Zr2GaN (space group R-3m) | MS1 | density of electronic states g(E) within roughly 0.4 eV on either side of the Fermi level 0.364 states/eV per atom
TiAl5 (space group Cmmm) | HSE06 | density of electronic states g(E) within roughly 0.2 eV on either side of the Fermi level 0.550 states/eV per atom
CaLa2Ru (space group C2/m) | r2SCAN+SOC | density of electronic states g(E) within roughly 0.4 eV on either side of the Fermi level 0.791 states/eV per atom
InAl2Sb3 (space group Cc), (010) surface, 6.7 Å film | HSE06 | valence band maximum below the vacuum level 5.18 eV
MgRuO4 (space group P2/c), (001) surface, 5.0 Å film | HSE06 (remark: doubtful: it includes the strain energy of another functional's geometry) | surface energy 0.49 J m-2
Ba2PI (space group R-3m), neutral vacancy on the phosphorus sublattice, 28-atom supercell, referenced to the pure elements | GGA-PBEsol (remark: doubtful) | E_f 2.94 eV
Ca4Ir (space group I41/amd), (001) surface, film thickness 4.0 Å | HSE06 | density of electronic states g(E) within roughly 0.4 eV on either side of the Fermi level 0.548 states/eV per atom
Ta4Rh5In (space group P4/mmm), (110) surface, 6.1 Å film | r2SCAN+rVV10+SOC | density of electronic states g(E) within roughly 0.2 eV on either side of the Fermi level 0.752 states/eV per atom